Calculated properties

Crystal; Symmetry; Theory; Modulus of rigidity (G) [GPa]; Young's modulus E [GPa]
Nb6GeSb; Pm-3; DFT-r2SCAN; 68; 182
BaGeSi; Pnma; DFT-r2SCAN; 19; 49
Ag5KO9Si3; P212121; DFT-r2SCAN; 11; 31
CuLiO2; I41/amd; r2SCAN+U; 95; 233
As4Fe3Na4Ni; P-42m; DFT-r2SCAN; 30; 74
Al3O7V; R3m; DFT-r2SCAN; 73; 191
CrGaScV; F-43m; DFT-r2SCAN; 44; 113
LiGaO2 (lithium gallate); P41212; DFT-r2SCAN; 43; 111
B4Mg3O; R-3m; DFT-r2SCAN; 122; 290
CoCr4MgO8; F-43m; r2SCAN+U; 76; 202
MnPt3O6; Cmmm; r2SCAN+U; 77; 206
GdLuO3; C2; DFT-r2SCAN; 66; 172
Na2O12Sb5; R3; DFT-r2SCAN; 34; 90
CdIn2PbP4; I-4; r2SCAN+rVV10; 30; 78
CuK3O2; P41212; r2SCAN+U; 16; 40
Ni2P2Rb; I4/mmm; DFT-r2SCAN; 29; 71
FrLuO2; Pbca; r2SCAN+rVV10; 19; 50
CdCu3; P63/mmc; DFT-r2SCAN; 30; 84
PdPtS2; Pmmm; DFT-r2SCAN; 28; 78
Bi4O12Rb3; Im-3m; DFT-r2SCAN; 66; 160
Ba3P6Si4; P21/m; r2SCAN+rVV10; 36; 89
Ga2Nb3Tc4; I4/mmm; DFT-r2SCAN; 112; 289
GeNi2Te3; P21; r2SCAN+rVV10; 51; 128
F2Sr2Te; I4/mmm; DFT-r2SCAN; 27; 68